Ba2In2As3 (space group C2/m) was studied in r2SCAN+rVV10, where its per-atom electron population of the occupied Ba(5p) states equals 6.0, its centroid of the occupied Ba 5p PDOS (E$_{F}$ = 0) equals -13.83 eV, its per-atom electron population of the occupied In(5s) states equals 1.2, its centroid of the occupied In 5s PDOS (E$_{F}$ = 0) equals -5.67 eV, its per-atom electron population of the occupied In(5p) states equals 1.8 and its per-atom electron population of the occupied As(4s) states equals 1.7.

CuCdGaS$_{3}$ (space group Cm) was studied in r²SCAN, where its Pugh's ductility index (B/G) equals 2.68, its longitudinal sound velocity v$_{L}$ equals 4.93 km/s, its v$_{t}$ equals 2.46 km/s, its Debye velocity equals 2.76 km/s, its Debye temperature (Θ$_{D}$) equals 300 K and its minimum lattice thermal conductivity κ$_{min}$ equals 0.73 W/m-K.

Within r2SCAN shifted to the HSE06 gap, Li$_{4}$SrCu$_{3}$F$_{12}$ (space group Im$\bar{3}$) is found to have a static refractive index n(0) of 1.49, a high-frequency relative permittivity of 2.22, an index of refraction n for 589 nm light of 1.50, an Abbe number V$_{d}$ of 87, an absorption threshold for vertical transitions at α = 1 μm⁻¹ of 5.75 eV and a calculated absorption onset relative to the band gap of 0.19 eV.

Sc3InO (space group Pmmm) was studied in r²SCAN, where its elastic shear modulus equals 48.9 GPa, its E equals 125 GPa, its Poisson's ratio equals 0.28, its ρ equals 4.90 g/cm3, its B equals 94.4 GPa and its universal anisotropy index A^U equals 2.8.

Within r²SCAN, KTl(SeH)2 (space group I4/m) is found to have a K-site V$_{zz}$ of -0.37 ×10²¹ V/m², a η$_{Q}$(K) of 0.00, an absolute value of the nuclear quadrupole coupling constant of potassium of 0.533 MHz, a highest K NQR frequency of 0.267 MHz, a Tl-site V$_{zz}$ of -1.31 ×10²¹ V/m² and a η$_{Q}$(Tl) of 0.00.

Within r²SCAN, Y2Pt4Al3Ge (space group P-4m2) is found to have a mean Bader basin volume V$_{Bader}$ of Y of 15.4 Å3, a mean Bader basin volume V$_{Bader}$ of Pt of 28.7 Å3, a mean Bader basin volume V$_{Bader}$ of Al of 6.6 Å3 and a mean Bader basin volume V$_{Bader}$ of Ge of 16.2 Å3.

Within r²SCAN, CaPt$_{2}$AuO$_{6}$ (space group Cmmm) is found to have a mean Bader basin volume V$_{Bader}$ of Ca of 11.3 Å3, a mean Bader basin volume V$_{Bader}$ of Pt of 13.9 Å3, a mean Bader basin volume V$_{Bader}$ of Au of 17.9 Å3 and a mean Bader basin volume V$_{Bader}$ of O of 11.0 Å3.

TlNi(BO$_{3}$)$_{2}$ (space group R$\bar{3}$) was studied in r2SCAN+U, where its energy above hull (E$_{hull}$) equals 48 meV/atom, its ρ equals 6.37 g/cm3 and its formation energy per atom including spin-orbit coupling equals -1.759 eV atom⁻¹.

MgCoF$_{6}$ (space group P$\bar{3}$1c) was studied in r2SCAN+U, where its net spin moment equals 0.00 μB per atom.

Within r²SCAN, Ag$_{4}$CdGe$_{2}$S$_{7}$ (space group Cc) is found to have an avg. Bader charge (Ag) of 0.45 e, an avg. Bader charge (Cd) of 0.96 e, an avg. Bader charge (Ge) of 1.42 e and an avg. Bader charge (S) of -0.80 e.

Within r²SCAN, ScZrMnSi$_{2}$ (space group C2/m) is found to have a per-atom electron population of the occupied Sc(3d) states of 1.9, a centroid of the occupied Sc 3d PDOS (E$_{F}$ = 0) of -2.18 eV, a per-atom electron population of the occupied Zr(4d) states of 3.2, a centroid of the occupied Zr 4d PDOS (E$_{F}$ = 0) of -1.95 eV, a per-atom electron population of the occupied Mn(3d) states of 5.8 and a centroid of the occupied Mn 3d PDOS (E$_{F}$ = 0) of -2.79 eV.

FePd$_{13}$ (space group C2/m) was studied in r²SCAN, where its heat of formation equals 0.03 eV atom⁻¹.

Within r²SCAN, Hf$_{2}$ZrCu$_{4}$Si$_{4}$ (space group Immm) is found to have a DOS at the Fermi level of 0.40 per eV per atom.

Within r²SCAN, La$_{14}$ScMg (space group P4/mmm) is found to have a compression modulus of 25 GPa.

Li$_{2}$AgVS$_{4}$ (space group P$\bar{4}$2m) was studied in r2SCAN+rVV10, where its energy above hull (E$_{hull}$) equals 37 meV/atom, its atomisation energy per atom equals 3.92 eV atom⁻¹ and its ρ equals 2.48 g/cm3.

Within r²SCAN, Y5Ir4Cu (space group P4/mmm) is found to have a real part of the relative permittivity at 633 nm of -9.3 and an imaginary part of the dielectric function at 633 nm of 9.6.

Within r²SCAN, Y3MgIr2PtZn2 (space group Amm2) is found to have an elastic shear modulus of 36.9 GPa, an E of 99.7 GPa, a Poisson's ratio of 0.35, a ρ of 9.44 g/cm3, a B of 110 GPa and a universal anisotropy index A^U of 0.60.

Within r2SCAN+rVV10, Cs$_{2}$NpO$_{2}$Cl$_{4}$ (cesium neptunyl(VI) tetrachloride) (space group I4/mmm) is found to have an electron effective mass in the ab plane of 4.8 mₑ.

La$_{2}$NiRh (space group P2$_{1}$/m) was studied in r²SCAN, where its average imaginary part of the interband relative permittivity (800–2500 nm) equals 26.

Sr$_{2}$Pt$_{6}$GaB (space group R$\bar{3}$m) was studied in r²SCAN, where its interband ε$_{2}$ at 3 eV equals 11 and its interband ε$_{2}$ at 5 eV equals 5.3.

Within r²SCAN, MgZn3O4 (space group Pmn21) is found to have an avg. Bader charge (Mg) of 1.74 e, an avg. Bader charge (Zn) of 1.27 e and an avg. Bader charge (O) of -1.39 e.

Cs$_{3}$KPb$_{4}$ (space group Cmcm) was studied in r²SCAN, where its mean Bader basin volume V$_{Bader}$ of Cs equals 48.4 Å3, its mean Bader basin volume V$_{Bader}$ of K equals 25.3 Å3 and its mean Bader basin volume V$_{Bader}$ of Pb equals 55.3 Å3.

Within r²SCAN, AgAs$_{2}$O$_{6}$ (space group C2/m) (remark: elastically unstable) is found to have a C$_{11}$ of 366 GPa, a C$_{12}$ of 138 GPa, a C$_{13}$ of 82.9 GPa, a C$_{22}$ of 309 GPa, a C$_{23}$ of 59.1 GPa and a C$_{33}$ of 166 GPa.

RbZnScF$_{6}$ (space group Imma) was studied in r²SCAN, where its E(VB) − E(VB−1) equals 0.63 eV.